Computed values

MoSSe (Se-Mo-S upward) atop MoSSe (S-Mo-Se upward), AbA AbA stacked, P⊥ = 4 GPa, sites bottom → top, anions uppercase by r2SCAN+rVV10 (remark: not checked against measurements) -> energy (enthalpy) relative to AbA BcB stacking 186.69 meV per unit cell, interlayer spacing between the facing atomic planes 3.481 Å
WSSe bilayer halfway between AbA BcB and AbA CaC stacking, lower layer S-W-Se and upper layer Se-W-S from the bottom, P⊥ = 2 GPa, sites bottom → top, anions uppercase by LDA (remark: not checked against measurements) -> energy (enthalpy) relative to AbA BcB stacking 30.05 meV per unit cell, interlayer spacing between the facing atomic planes 3.053 Å